Computed values

compound & symmetry & case & theory & remark & result \\
\hline
W2P3 & C2/m & - & DFT (r2SCAN) & - & lattice constant a 12.72 Å; lattice constant b 3.219 Å; lattice constant c 9.253 Å \\
Al$_{6}$MnTa$_{6}$ & No. 166 & substitutional Nb impurity at the Ta site (NbTa) (14-fold site), on 1 of 24 sublattice sites & DFT (r2SCAN) & not the ground state & lattice constant a 5.121 Å; lattice constant c 27.35 Å; mean distance from the doped site to its nearest neighbour 2.453 Å; change in volume per atom 0.029 % \\
C$_{3}$N$_{2}$Ti$_{6}$ & No. 12 & substitutional B impurity at the C site (BC) (site 1 of 2), on 1 of 9 sublattice sites & DFT (r2SCAN) & - & lattice constant a 5.285 Å; lattice constant b 9.139 Å; lattice constant c 5.250 Å; mean distance from the doped site to its 6 nearest neighbours 2.163 Å; change in volume per atom 0.734 % \\
As$_{2}$Na$_{5}$Rb & No. 71 & - & hybrid DFT (HSE06) & - & lattice constant a 4.990 Å; lattice constant b 8.948 Å; lattice constant c 11.48 Å; density 2.270 g/cm³; mean distance to the nearest neighbour 3.022 Å; shortest distance between two atoms 2.826 Å \\
Cu$_{4}$RuY$_{5}$ & No. 123 & - & DFT (r2SCAN) & - & lattice constant a 3.450 Å; lattice constant c 17.25 Å; density 6.468 g/cm³; mean distance to the nearest neighbour 2.975 Å; shortest distance between two atoms 2.943 Å \\
CGaTi$_{2}$ MAX phase & - & substitutional Pt impurity at the Ga site (PtGa), on 1 of 8 sublattice sites & DFT (r2SCAN) & - & lattice constant a 3.062 Å; lattice constant c 13.35 Å; mean distance from the doped site to its 12 nearest neighbours 2.926 Å; change in volume per atom -0.457 % \\
C$_{5}$Ti$_{2}$WZr$_{2}$ & No. 160 & substitutional B impurity at the C site (BC) (next to 3 Ti and 3 W), on 1 of 20 sublattice sites & DFT (r2SCAN) & - & lattice constant a 3.180 Å; lattice constant c 38.85 Å; mean distance from the doped site to its 6 nearest neighbours 2.231 Å; change in volume per atom 0.407 % \\
Mg2Zn4Se5Te & Cm & - & DFT (r2SCAN) & - & lattice constant a 21.43 Å; lattice constant b 4.130 Å; lattice constant c 7.140 Å; density 4.636 g/cm³; mean distance to the nearest neighbour 2.495 Å; β of the conventional cell 109.3 ° \\